Simulation summary

[r²SCAN] W (tungsten) (Im-3m), halfway point of 1/2[1-11] slip on the (110) plane, in a short supercell (remark: rough): expansion normal to the fault = 0.19 Å
[transition-state theory on r²SCAN+rVV10] amorphous SiO2 with 4.1 OH per nm², RuO4 adsorbed on a full inhibitor layer of 2,2,6,6-tetramethyl-3,5-heptanedione (enol) (bound by Hthd + OH* → C11H19O2* + H2O; 1.4 per nm²), 1.45 nm² cell, gas at 10 Pa (remark: not checked against measurements; one patch of a glass that a learned potential made; the reference layer relaxed to a lower form; the slab has a lower form; with estimated vibrations): log10 of the equilibrium fractional coverage by the intact molecule, ignoring reactions (250 °C) = -7.4
[RPBE] single Ru adatom on Mo(110) covered by one pseudomorphic Ag layer (remark: the same calculation in r2SCAN+rVV10 missed its lab check on metal adatoms; the clean slab's structure differs between functionals; the added element's arrangement is assumed): adsorption energy from the free atom (negative if bound) = -2.331 eV
[rev-vdW-DF2] CH3C adsorbed on Rh(211), 1.07 nm² cell (remark: the surface itself rearranges; a forced packing, past saturation): mean formation energy per adsorbate (13.1 per nm², against CH4(g) and H2(g)) = 2.61 eV
[r²SCAN on HSE06 geometries] diamond cubic silicon (Fd-3m), Sn–vacancy pair, charge 0, spin 1, about D3d symmetry, nucleus: Si with 4 Si at 2.36 to 2.39 Å, 3.92 Å from the atom with the most spin, mean of 6 alike (remark: the ground state is unsure): net spin on the atom (in its Voronoi cell) = 0.013 electrons
[r²SCAN] magnesium-doped Hf0.5Zr0.5O2 in the polar Pca2_1 phase, Mg on 3.12% of cation sites with compensating V_O on 1.56% of O sites, (001) film at -3% biaxial strain, one quasi-random Zr16Hf15MgO63 cell, single domain, axis 1 the long one and 3 along the polarization as counted from fluorite (remark: not checked against measurements; functionals disagree widely): piezoelectric constant e33 = -0.04 C/m²
[ωB97M-V//ωB97X-D3(BJ)] gas-phase dissociative ionization e⁻ + Te(vinyl)Cl → Te(vinyl) + Cl⁺ + 2 e⁻ (remark: not checked against measurements): thermochemical threshold energy at 0 K = 15.56 eV
[rev-vdW-DF2] Al substitutional at the Sn site of freestanding single-layer 1T-SnS2: most stable charge with Fermi level in mid gap = -1 e
[r²SCAN + Boltzmann transport with a constant mean free path] V2H (divanadium hydride) (I4_1/amd), r2SCAN structure (remark: not checked against measurements): transverse orbital magnetoresistance Δρ/ρ (averaged over three axes, with field times mean free path at 100 T nm) = 1.6 %, transverse orbital magnetoresistance Δρ/ρ (averaged over three axes, with field times mean free path at 1000 T nm) = 39 %, longitudinal orbital magnetoresistance Δρ/ρ (averaged over three axes, with field times mean free path at 100 T nm) = 0.78 %, longitudinal orbital magnetoresistance Δρ/ρ (averaged over three axes, with field times mean free path at 1000 T nm) = 13 %
[PBEsol] 5-atom Ir cluster on TiN(111), with a full layer of O in the places of the next N, and H on one O in three, lowest form found, unreacted with the surface (remark: the same calculation in r2SCAN+rVV10 missed its lab check; a larger cell may hold a lower, longer shape; rests on an intact structure that is metastable against reacting with the surface; an idealized termination): energy per atom relative to the bulk metal = 3.35 eV, binding energy per atom against free atoms (positive if bound) = 5.03 eV, energy to split into adsorbed clusters of 3 and 2 atoms = 4.78 eV
[optB88-vdW//r²SCAN+rVV10] pristine Ru(0001), reaction [C2H2N3]H* + Hf(NMe2)4 → [C2H2N3]Hf(NMe2)3* + HNMe2 (Hf(NMe2)4 = tetrakis(dimethylamido)hafnium) at a full inhibitor layer of 1,2,4-triazole (bound by triazole → C2H3N3*; 3.8 per nm²), less one molecule per cell,, 1.57 nm² cell (remark: not checked against measurements; the separated products may be too high): reaction energy (from the separated reactants to the separated products) = -1.49 eV
[LAK ΔSCF on r²SCAN geometries] amorphous In-Ga-Zn oxide (In:Ga:Zn = 4:2:3), In atom (with a share of the trapped electrons; neighbours O at 2.10, 2.15, 2.17 and 2.29 Å; nearest metal Zn at 3.18 Å; 3.62 Å from the defect) at interstitial H (charge -1; as a hydroxyl; nearest metals Zn at 2.3 Å, Zn at 2.5 Å, Zn at 2.7 Å, In at 2.7 Å and In at 2.8 Å) (remark: not checked against measurements; a learned potential made the glass; it may ionize in a larger cell; metals trap two of the electrons, and in HSE06 such forms are almost never as stable as charge +1; without the cell's charged background, about 0.2 eV higher per unit of positive charge): core-level In 3d binding-energy shift (relative to its element's mean in the defect-free film) = -1.02 eV
[rev-vdW-DF2] interstitial B at the coincidence interface of Al3Sc(111) with two sheets of graphene, one solute atom per 0.87 nm², matched at 3:16 surface cells, rotated by 30°, graphene strained by 1.8% and 1.8% (remark: not checked against measurements; an idealized interface, with no sites tried inside the graphene): segregation energy from an interstitial site in bulk Al3Sc (negative if bound) (most stable site) = -0.71 eV
[PBE0-D3(BJ)] gas-phase reaction Hf(CH2Ph)Cl3 → HfCl3 + CH2Ph (remark: not checked against measurements): bond dissociation enthalpy at 298 K = 273.0 kJ/mol, reaction entropy at 298 K and 1 bar = 176 J/(mol K)
[ωB97M-V//ωB97X-D3(BJ)] gaseous Mn(OH), name: hydroxomanganese (remark: not checked against measurements): vertical ionization energy = 7.49 eV, adiabatic ionization energy = 7.36 eV, vertical electron affinity = 1.01 eV, adiabatic electron affinity = 1.11 eV, anion vertical detachment energy = 1.18 eV
[r²SCAN+rVV10] clean α-Al2O3(0001) surface, surface Al atom (bonded to 5 O; 0.7 Å below the adsorbate-free surface's top heavy atom) beside reacted SiF2 (split into Si (on O) and 2 × F (on Al)), coverage 0.73 per nm² (remark: other products may be lower): shortest bond length Al-O = 1.71 Å, longest bond length Al-O = 2.12 Å
[PW6B95-D3(BJ)//ωB97X-D3(BJ)] intermediate of the gas-phase oxidative addition Ru(acac)2(CO) + H2 → RuH2(acac)2(CO), singlet, with both the old and the new bonds; acac: acetylacetonate (remark: not checked against measurements): enthalpy at 298 K relative to the separated reactants = -41.8 kJ/mol
[detailed balance with unit sticking on rev-vdW-DF2] Al(CH3)F2 on Al-terminated γ-TiAl(110) (remark: this method missed its lab check on binding energies): log10 of the desorption rate constant in s⁻¹ (200 °C) = -2.2, log10 of the desorption rate constant in s⁻¹ (300 °C) = 1.2, log10 of the desorption rate constant in s⁻¹ (400 °C) = 3.5
[RPBE-D3//r²SCAN+rVV10] CHF3 adsorbed on Ge(100)-(2×1), with one H on each dimer atom, coverage 0.78 per nm², intact (remark: not checked against measurements): adsorption energy (negative if bound) = -0.13 eV
[B3LYP-D4/C-PCM with no outer waters] aqueous [Bi(H2PO4)(H2O)7]²⁺, square antiprismatic, singlet, ligand bound by 1 phosphoryl O, protonated at phosphoryl O ×2; ligand, in any protonation state: phosphate: highest harmonic wavenumber = 3827 cm-1
[r²SCAN] amorphous In-Ga-Zn oxide (In:Ga:Zn = 1:3:6), Zn atom (bonded to 4 O; 3.20 Å from the defect) at interstitial H (charge -1; as H on metal; nearest metals Ga at 1.6 Å, Zn at 2.1 Å, In at 2.7 Å, Zn at 3.2 Å and Ga at 3.3 Å) (remark: such values missed their lab check; a learned potential made the glass; usually not the lowest form at this charge; includes a lasting rearrangement of the glass; the sign means little, as η is near 1): quadrupole coupling C_Q of ⁶⁷Zn = -19.9 MHz, field-gradient asymmetry η = 0.93
[PBE0-D3(BJ)] gaseous GeMe3: Ge-C distance (centre to ligand) = 1.962 Å, intrinsic atomic orbital charge on the central Ge = 0.71 e, Bader charge on the central Ge = 1.12 e
[ωB97M-V//ωB97X-D3(BJ)] cleavage of free AsHF⁺ into AsH and F with the charge retained on the F fragment (remark: not checked against measurements): dissociation energy at 0 K = 12.49 eV
[DD-PBE0 on HSE06 geometries] InGaZnO4 (P2/m), Li on Zn's site next to interstitial H, Ga and Zn ordered in rows, charge +1, spin 1/2, about C1 symmetry, nucleus: In with 6 O at 2.14 to 2.29 Å and 1 H at 2.41 Å, 4.75 Å from the atom with the most spin (remark: the isotropic part lacks core polarization): isotropic ¹¹⁵In hyperfine coupling a = -22.4 MHz, axial ¹¹⁵In hyperfine coupling b (A∥ = a + 2b) = 0.56 MHz